DFT results

Q: What does HSE06 hybrid DFT give for Fr2MgZnI6 in P-3m1, #164?
A: The theoretical smallest direct gap is 3.197 eV.

Task: estimate the DFT-LDA result for TlNbO4 in P2/c, #13.
Answer: theoretical smallest direct gap 2.381 eV